Computed values

NaCl-type thorium monoarsenide
functional: DFT (r2SCAN)
r2SCAN electron-phonon resistivity at 300 K in the lowest-resistivity direction: 17.45 micro-ohm cm

Al3Ir4Mg [Im-3m]
functional: DFT (r2SCAN)
r2SCAN electron-phonon resistivity at 300 K in the lowest-resistivity direction: 1.62 micro-ohm cm
ratio of the largest to the smallest principal resistivity calculated with r2SCAN: 1
ρph(77 K) from Ziman's formula with r2SCAN: 0.22 micro-ohm cm
temperature coefficient of the phonon-limited resistivity at 300 K in r2SCAN: 0.391 % per K
Drude momentum relaxation time at T = 300 K calculated with r²SCAN: 82.5 fs
intraband plasma energy at the r2SCAN level: 6.04 eV

Al2Zn2Sr [I4/mmm]
functional: DFT (r2SCAN)
r2SCAN electron-phonon resistivity at 300 K in the lowest-resistivity direction: 9.65 micro-ohm cm
ratio of the largest to the smallest principal resistivity calculated with r2SCAN: 1.3
ρph(77 K) from Ziman's formula with r2SCAN: 1.48 micro-ohm cm
temperature coefficient of the phonon-limited resistivity at 300 K in r2SCAN: 0.37 % per K
Drude momentum relaxation time at T = 300 K calculated with r²SCAN: 12.9 fs
intraband plasma energy at the r2SCAN level: 6.02 eV

KCo2As2 [I4/mmm]
functional: DFT (r2SCAN)
r2SCAN electron-phonon resistivity at 300 K in the lowest-resistivity direction: 16.50 micro-ohm cm

ZnCuNi [I4mm]
functional: DFT (r2SCAN)
r2SCAN electron-phonon resistivity at 300 K in the lowest-resistivity direction: 3.08 micro-ohm cm
ratio of the largest to the smallest principal resistivity calculated with r2SCAN: 1.37
ρph(77 K) from Ziman's formula with r2SCAN: 0.57 micro-ohm cm
temperature coefficient of the phonon-limited resistivity at 300 K in r2SCAN: 0.36 % per K
Drude momentum relaxation time at T = 300 K calculated with r²SCAN: 31.7 fs
intraband plasma energy at the r2SCAN level: 6.40 eV

ZrScN2 [P4/mmm]
functional: DFT (r2SCAN)
r2SCAN electron-phonon resistivity at 300 K in the lowest-resistivity direction: 10.14 micro-ohm cm
ratio of the largest to the smallest principal resistivity calculated with r2SCAN: 1.09
electron-phonon resistivity at 77 K in the Ziman approximation: 0.57 micro-ohm cm
temperature coefficient of the phonon-limited resistivity at 300 K in r2SCAN: 0.48 % per K
Drude momentum relaxation time at T = 300 K calculated with r²SCAN: 10.3 fs
intraband plasma energy at the r2SCAN level: 6.65 eV

BeTiSi [P-6m2]
functional: DFT (r2SCAN)
r2SCAN electron-phonon resistivity at 300 K in the lowest-resistivity direction: 11.50 micro-ohm cm
ratio of the largest to the smallest principal resistivity calculated with r2SCAN: 1.28
ρph(77 K) from Ziman's formula with r2SCAN: 0.95 micro-ohm cm
temperature coefficient of the phonon-limited resistivity at 300 K in r2SCAN: 0.44 % per K
τ_Drude(300 K): 36.1 fs
intraband plasma energy at the r2SCAN level: 3.17 eV

ZnLi2Ge [P63/mmc]
functional: DFT (r2SCAN)
r2SCAN electron-phonon resistivity at 300 K in the lowest-resistivity direction: 20.21 micro-ohm cm
ratio of the largest to the smallest principal resistivity calculated with r2SCAN: 4.81
ρph(77 K) from Ziman's formula with r2SCAN: 3.92 micro-ohm cm
temperature coefficient of the phonon-limited resistivity at 300 K in r2SCAN: 0.38 % per K
Drude momentum relaxation time at T = 300 K calculated with r²SCAN: 24.0 fs
intraband plasma energy at the r2SCAN level: 2.72 eV

Re2VTa [Fm-3m]
functional: DFT (r2SCAN)
r2SCAN electron-phonon resistivity at 300 K in the lowest-resistivity direction: 11.83 micro-ohm cm
ratio of the largest to the smallest principal resistivity calculated with r2SCAN: 1
ρph(77 K) from Ziman's formula with r2SCAN: 1.45 micro-ohm cm
temperature coefficient of the phonon-limited resistivity at 300 K in r2SCAN: 0.377 % per K
Drude momentum relaxation time at T = 300 K calculated with r²SCAN: 29.0 fs
intraband plasma energy at the r2SCAN level: 3.78 eV

rock salt yttrium phosphide
functional: DFT (r2SCAN)
r2SCAN electron-phonon resistivity at 300 K in the lowest-resistivity direction: 34.50 micro-ohm cm

La3GaN [R-3c]
functional: DFT (r2SCAN)
r2SCAN electron-phonon resistivity at 300 K in the lowest-resistivity direction: 61.99 micro-ohm cm
ratio of the largest to the smallest principal resistivity calculated with r2SCAN: 1.07
ρph(77 K) from Ziman's formula with r2SCAN: 12.69 micro-ohm cm
temperature coefficient of the phonon-limited resistivity at 300 K in r2SCAN: 0.354 % per K
Drude momentum relaxation time at T = 300 K calculated with r²SCAN: 7.6 fs
intraband plasma energy at the r2SCAN level: 3.18 eV

ThPd2Be2 [I4/mmm]
functional: DFT (r2SCAN)
r2SCAN electron-phonon resistivity at 300 K in the lowest-resistivity direction: 20.99 micro-ohm cm
ratio of the largest to the smallest principal resistivity calculated with r2SCAN: 1.14
ρph(77 K) from Ziman's formula with r2SCAN: 3.80 micro-ohm cm
temperature coefficient of the phonon-limited resistivity at 300 K in r2SCAN: 0.379 % per K
Drude momentum relaxation time at T = 300 K calculated with r²SCAN: 9.5 fs
intraband plasma energy at the r2SCAN level: 4.76 eV

TaTiB4 [P6/mmm]
functional: DFT (r2SCAN)
r2SCAN electron-phonon resistivity at 300 K in the lowest-resistivity direction: 5.53 micro-ohm cm
ratio of the largest to the smallest principal resistivity calculated with r2SCAN: 1.03
ρph(77 K) from Ziman's formula with r2SCAN: 0.37 micro-ohm cm
temperature coefficient of the phonon-limited resistivity at 300 K in r2SCAN: 0.50 % per K
Drude momentum relaxation time at T = 300 K calculated with r²SCAN: 17.4 fs
intraband plasma energy at the r2SCAN level: 7.10 eV

LaPdSi3 [I4mm]
functional: DFT (r2SCAN)
r2SCAN electron-phonon resistivity at 300 K in the lowest-resistivity direction: 16.42 micro-ohm cm
ratio of the largest to the smallest principal resistivity calculated with r2SCAN: 3.41
ρph(77 K) from Ziman's formula with r2SCAN: 2.91 micro-ohm cm
temperature coefficient of the phonon-limited resistivity at 300 K in r2SCAN: 0.379 % per K
Drude momentum relaxation time at T = 300 K calculated with r²SCAN: 10.0 fs
intraband plasma energy at the r2SCAN level: 4.76 eV

1H-AlCaSi [P-6m2]
functional: DFT (r2SCAN)
r2SCAN electron-phonon resistivity at 300 K in the lowest-resistivity direction: 36.23 micro-ohm cm

antiperovskite InLu3N
functional: DFT (r2SCAN)
r2SCAN electron-phonon resistivity at 300 K in the lowest-resistivity direction: 22.90 micro-ohm cm
ratio of the largest to the smallest principal resistivity calculated with r2SCAN: 1
ρph(77 K) from Ziman's formula with r2SCAN: 3.73 micro-ohm cm
temperature coefficient of the phonon-limited resistivity at 300 K in r2SCAN: 0.38 % per K
Drude momentum relaxation time at T = 300 K calculated with r²SCAN: 18.7 fs
intraband plasma energy at the r2SCAN level: 3.38 eV

Ni2TiIn [Fm-3m]
functional: DFT (r2SCAN)
r2SCAN electron-phonon resistivity at 300 K in the lowest-resistivity direction: 55.48 micro-ohm cm
ratio of the largest to the smallest principal resistivity calculated with r2SCAN: 1
ρph(77 K) from Ziman's formula with r2SCAN: 11.17 micro-ohm cm
temperature coefficient of the phonon-limited resistivity at 300 K in r2SCAN: 0.35 % per K
Drude momentum relaxation time at T = 300 K calculated with r²SCAN: 5.7 fs
intraband plasma energy at the r2SCAN level: 3.93 eV

Hf2CP [P63/mmc]
functional: DFT (r2SCAN)
r2SCAN electron-phonon resistivity at 300 K in the lowest-resistivity direction: 18.73 micro-ohm cm
ratio of the largest to the smallest principal resistivity calculated with r2SCAN: 5.46
ρph(77 K) from Ziman's formula with r2SCAN: 2.97 micro-ohm cm
temperature coefficient of the phonon-limited resistivity at 300 K in r2SCAN: 0.42 % per K
Drude momentum relaxation time at T = 300 K calculated with r²SCAN: 9.2 fs
intraband plasma energy at the r2SCAN level: 4.54 eV

B2 InLa
functional: DFT (r2SCAN)
r2SCAN electron-phonon resistivity at 300 K in the lowest-resistivity direction: 46.01 micro-ohm cm
ratio of the largest to the smallest principal resistivity calculated with r2SCAN: 1
ρph(77 K) from Ziman's formula with r2SCAN: 10.65 micro-ohm cm
temperature coefficient of the phonon-limited resistivity at 300 K in r2SCAN: 0.339 % per K
Drude momentum relaxation time at T = 300 K calculated with r²SCAN: 10.6 fs
intraband plasma energy at the r2SCAN level: 3.17 eV

ZrScCN [P4/mmm]
functional: DFT (r2SCAN)
r2SCAN electron-phonon resistivity at 300 K in the lowest-resistivity direction: 14.24 micro-ohm cm
ratio of the largest to the smallest principal resistivity calculated with r2SCAN: 1.49
ρph(77 K) from Ziman's formula with r2SCAN: 0.73 micro-ohm cm
phonon-limited temperature coefficient of resistivity α (300 K): 0.51 % per K
Drude momentum relaxation time at T = 300 K calculated with r²SCAN: 42.1 fs
intraband plasma energy at the r2SCAN level: 2.70 eV

Y3GePo2 [P-3m1]
functional: DFT (r2SCAN)
r2SCAN electron-phonon resistivity at 300 K in the lowest-resistivity direction: 37.15 micro-ohm cm

Cu2MgCaGe2 [P4/nmm]
functional: DFT (r2SCAN)
r2SCAN electron-phonon resistivity at 300 K in the lowest-resistivity direction: 18.37 micro-ohm cm
ratio of the largest to the smallest principal resistivity calculated with r2SCAN: 2.98
ρph(77 K) from Ziman's formula with r2SCAN: 4.05 micro-ohm cm
temperature coefficient of the phonon-limited resistivity at 300 K in r2SCAN: 0.357 % per K
Drude momentum relaxation time at T = 300 K calculated with r²SCAN: 10.5 fs
intraband plasma energy at the r2SCAN level: 4.43 eV

AlMgY [P-62m]
functional: DFT (r2SCAN)
r2SCAN electron-phonon resistivity at 300 K in the lowest-resistivity direction: 21.00 micro-ohm cm
ratio of the largest to the smallest principal resistivity calculated with r2SCAN: 2.61
ρph(77 K) from Ziman's formula with r2SCAN: 5.19 micro-ohm cm
phonon-limited temperature coefficient of resistivity α (300 K): 0.371 % per K
Drude momentum relaxation time at T = 300 K calculated with r²SCAN: 41.7 fs
intraband plasma energy at the r2SCAN level: 1.81 eV

NiCu6H2 [R-3m]
functional: DFT (r2SCAN)
r2SCAN electron-phonon resistivity at 300 K in the lowest-resistivity direction: 3.09 micro-ohm cm
ratio of the largest to the smallest principal resistivity calculated with r2SCAN: 1.39
ρph(77 K) from Ziman's formula with r2SCAN: 0.45 micro-ohm cm
phonon-limited temperature coefficient of resistivity α (300 K): 0.452 % per K
Drude momentum relaxation time at T = 300 K calculated with r²SCAN: 23.1 fs
intraband plasma energy at the r2SCAN level: 7.87 eV

YLa3Sb2 [P-4m2]
functional: DFT (r2SCAN)
r2SCAN electron-phonon resistivity at 300 K in the lowest-resistivity direction: 97.68 micro-ohm cm
ratio of the largest to the smallest principal resistivity calculated with r2SCAN: 3.06
ρph(77 K) from Ziman's formula with r2SCAN: 26.79 micro-ohm cm
temperature coefficient of the phonon-limited resistivity at 300 K in r2SCAN: 0.343 % per K
Drude momentum relaxation time at T = 300 K calculated with r²SCAN: 6.4 fs
intraband plasma energy at the r2SCAN level: 2.46 eV

AlIr2Sc [Fm-3m]
functional: DFT (r2SCAN)
r2SCAN electron-phonon resistivity at 300 K in the lowest-resistivity direction: 8.40 micro-ohm cm
ratio of the largest to the smallest principal resistivity calculated with r2SCAN: 1
ρph(77 K) from Ziman's formula with r2SCAN: 1.15 micro-ohm cm
temperature coefficient of the phonon-limited resistivity at 300 K in r2SCAN: 0.39 % per K
Drude momentum relaxation time at T = 300 K calculated with r²SCAN: 232.3 fs
intraband plasma energy at the r2SCAN level: 1.58 eV

HgY [Pm-3m]
functional: DFT (r2SCAN)
r2SCAN electron-phonon resistivity at 300 K in the lowest-resistivity direction: 31.93 micro-ohm cm
ratio of the largest to the smallest principal resistivity calculated with r2SCAN: 1
ρph(77 K) from Ziman's formula with r2SCAN: 7.08 micro-ohm cm
temperature coefficient of the phonon-limited resistivity at 300 K in r2SCAN: 0.341 % per K
Drude momentum relaxation time at T = 300 K calculated with r²SCAN: 6.5 fs
intraband plasma energy at the r2SCAN level: 4.87 eV

ReRbO3 [Pm-3m]
functional: DFT (r2SCAN)
r2SCAN electron-phonon resistivity at 300 K in the lowest-resistivity direction: 7.44 micro-ohm cm
ratio of the largest to the smallest principal resistivity calculated with r2SCAN: 1
ρph(77 K) from Ziman's formula with r2SCAN: 0.49 micro-ohm cm
temperature coefficient of the phonon-limited resistivity at 300 K in r2SCAN: 0.51 % per K
Drude momentum relaxation time at T = 300 K calculated with r²SCAN: 19.1 fs
intraband plasma energy at the r2SCAN level: 5.87 eV

ZnNi [I41/amd]
functional: DFT (r2SCAN)
r2SCAN electron-phonon resistivity at 300 K in the lowest-resistivity direction: 5.89 micro-ohm cm
ratio of the largest to the smallest principal resistivity calculated with r2SCAN: 1.04
ρph(77 K) from Ziman's formula with r2SCAN: 0.94 micro-ohm cm
temperature coefficient of the phonon-limited resistivity at 300 K in r2SCAN: 0.36 % per K
τ_Drude(300 K): 20.7 fs
intraband plasma energy at the r2SCAN level: 6.24 eV

Sc2Rh3Zn [P-3m1]
functional: DFT (r2SCAN)
r2SCAN electron-phonon resistivity at 300 K in the lowest-resistivity direction: 6.13 micro-ohm cm
ratio of the largest to the smallest principal resistivity calculated with r2SCAN: 1.03
ρph(77 K) from Ziman's formula with r2SCAN: 0.90 micro-ohm cm
temperature coefficient of the phonon-limited resistivity at 300 K in r2SCAN: 0.37 % per K
τ_Drude(300 K): 38.4 fs
intraband plasma energy at the r2SCAN level: 4.54 eV

Tl3Th [Pm-3m]
functional: DFT (r2SCAN)
r2SCAN electron-phonon resistivity at 300 K in the lowest-resistivity direction: 12.51 micro-ohm cm
ratio of the largest to the smallest principal resistivity calculated with r2SCAN: 1
ρph(77 K) from Ziman's formula with r2SCAN: 2.85 micro-ohm cm
temperature coefficient of the phonon-limited resistivity at 300 K in r2SCAN: 0.34 % per K
Drude momentum relaxation time at T = 300 K calculated with r²SCAN: 9.1 fs
intraband plasma energy at the r2SCAN level: 6.55 eV

PtBaSb [P-6m2]
functional: DFT (r2SCAN)
r2SCAN electron-phonon resistivity at 300 K in the lowest-resistivity direction: 30.21 micro-ohm cm